First-principles data

| compound | symmetry | functional | λ at the reflectance dip [nm] | reflectivity at the bottom of the spectral dip [%] |
|---|---|---|---|---|
| GaHgMg<sub>2</sub>Li<sub>4</sub> | #115 | DFT (r2SCAN) | 580 | 18 |
| Al<sub>2</sub>Cu<sub>2</sub>Pd<sub>2</sub>ZrMg | #115 | DFT (r2SCAN) | 470 | 41 |
| Ru<sub>2</sub>HfSc | #123 | DFT (r2SCAN) | 440 | 43 |
| Tm<sub>5</sub>Ge<sub>3</sub>C | #193 | DFT (r2SCAN) | 660 | 40 |